Calculated properties

C15 NbCo$_2$ (Fd$\bar{3}$m), Rh$_{Nb}$, 1/8 substitution; HSE06; spin polarisation near the Fermi level: 8.89 %; largest spin moment on one atom: 2.283 μB